amorphous SiO2 surface bearing 4.1 OH groups per nm², reaction C4H12NSi* + H2 → C4H13NSi + H* at a full inhibitor layer of bis(dimethylamino)dimethylsilane (bound by SiMe2(NMe2)2 + H* → SiC4H12N* + C2H7N; 2.1 per nm²), 10 Pa gas pressure, 1.45 nm² cell by transition-state theory on HSE06-D3(BJ)//r2SCAN+rVV10 (remark: r2SCAN+rVV10 missed its lab check on layers' densities and losses; one patch of a glass that a learned potential made; the slab has a lower form) => Arrhenius E_a of the reaction from the adsorbed state at 250 °C 2.58 eV, log10 of the rate constant from the adsorbed state in s⁻¹ at 250 °C -13.5, base-10 logarithm of the reverse rate coefficient in s⁻¹ at 250 °C -3.0, −k_B d ln k_des/d(1/T) of the gaseous product at 250 °C 0.65 eV, log10 of the desorption rate constant of the gaseous product in s⁻¹ at 250 °C 10.9, log10 of the reaction probability per impingement at T = 250 °C -27.1